Calculated properties

We ran PBE+D3(BJ) on a sheet of VSnSe4 in P2/m (2 layers) and found that its E_vac − E_F is 5.41 eV.